Simulation summary

With PBEsol ΔSCF on r2SCAN+rVV10 geometries, we obtain for a surface Al atom (bonded to 3 O, and to O of the adsorbate; 0.6 Å below the adsorbate-free surface's top heavy atom) beside reacted H2O (split into OH (on Al) and H (on O)) on bare a-Al2O3 surface (coverage 0.90 × 10¹⁴ cm⁻²) (remark: one small patch, and a learned potential made the glass; its calibration, in a metal, may not carry over; other products may be lower) an Al 2p3/2 core-level binding energy (CLBE, from the surface's pre-adsorption vacuum level, aligned to one measured peak) of 79.99 eV.
With harmonic transition-state theory on r2SCAN+rVV10//rev-vdW-DF2, we obtain for the dissociation step *Ni(CO)3 → *Ni(CO)2 + *CO on the (111) facet of NiSi terminated by both Ni and Si (remark: the same calculation in rev-vdW-DF2 missed its lab check on barriers) a base-10 logarithm of the forward reaction rate constant in s⁻¹ at 200 °C of 12.5, a base-10 logarithm of the forward reaction rate constant in s⁻¹ at 300 °C of 12.5, a base-10 logarithm of the forward reaction rate constant in s⁻¹ at 400 °C of 12.5 and a log10(k_rev/s⁻¹) at 300 °C, per site at unit coverages of 9.4.